{"formula": "Ba2FeO6Ti", "sg": "P4/mmm, no. 123", "xc": "DFT-PBEsol", "transverse speed of sound in a polycrystal [km/s]": 4.063, "elastic Debye temperature [K]": 583.4}
{"formula": "ordered Mg0.5Zn0.5Zr2O5", "sg": "Amm2, no. 38", "xc": "DFT-PBE", "transverse speed of sound in a polycrystal [km/s]": 3.395, "elastic Debye temperature [K]": 472.6}
{"formula": "wurtzite InAs", "sg": "P63mc", "xc": "PET-OMat-S (machine-learned potential)", "transverse speed of sound in a polycrystal [km/s]": 2.165, "elastic Debye temperature [K]": 231.9, "experiment": "InAs (F-43m): transverse speed of sound = 2.35 km/s; InAs (zincblende, F-43m): Debye temperature = 250.9 K (0 K, calorimetric)"}
{"formula": "anatase-type ZrO2", "sg": "I41/amd", "xc": "DFT (LDA)", "transverse speed of sound in a polycrystal [km/s]": 2.622, "elastic Debye temperature [K]": 367.7, "experiment": "ZrO2 (phase not stated): transverse speed of sound = 3660 m/s (ceramic, sample density 5.70 g/cm3)"}
{"formula": "CrHfMo2", "sg": "P2/m, no. 10", "xc": "DFT-PBEsol", "transverse speed of sound in a polycrystal [km/s]": 2.579, "elastic Debye temperature [K]": 345.9}
{"formula": "wurtzite GaP", "sg": "P63mc, no. 186", "xc": "PET-MAD-S 1.6 (machine-learned potential)", "transverse speed of sound in a polycrystal [km/s]": 3.493, "elastic Debye temperature [K]": 423.1, "experiment": "GaP (F-43m): transverse speed of sound = 3.75 km/s; GaP (zincblende, F-43m): Debye temperature = 460 K (300 K)"}
{"formula": "AlN3ScY", "sg": "C2/m, no. 12", "xc": "PET-MAD-S 1.6 (machine-learned potential)", "transverse speed of sound in a polycrystal [km/s]": 3.731, "elastic Debye temperature [K]": 551.3}
{"formula": "NaSbTe2", "sg": "R-3m, no. 166", "xc": "DFT-PBEsol", "transverse speed of sound in a polycrystal [km/s]": 1.808, "elastic Debye temperature [K]": 190.7}